First-principles data

formula & space group & theory & result \\
\hline
Na$_3$YNp$_2$S$_6$ & C2/m & DFT (r2SCAN) & depth of the other spin channel's band edge below the valence band maximum 2.15 eV; E$_{CBM}$(opposite spin) − E$_{CBM}$ 0.41 eV \\
KTiCl3 & P1 & r²SCAN+U+rVV10 & Pugh's ductility index (B/G) 1.94; longitudinal sound velocity 3.37 km/s; S-wave velocity V$_S$ 1.86 km/s; Debye-averaged speed of sound 2.07 km/s; θ$_D$ 209 K; amorphous limit of the lattice thermal conductivity 0.45 W/m·K \\
Rb$_2$NaYCl$_6$ & P2$_1$/c & r²SCAN+rVV10 & average volume of rubidium atoms by Bader partitioning 28.6 Å³; average volume of sodium atoms by Bader partitioning 8.8 Å³; average volume of yttrium atoms by Bader partitioning 13.7 Å³; average volume of chlorine atoms by Bader partitioning 34.8 Å³ \\
Sr$_2$Pd$_3$GaSn$_4$ & P-4m2 & DFT (r2SCAN) & imaginary part of the interband dielectric function at 3 eV 7.7; imaginary part of the interband dielectric function at 5 eV 6.2 \\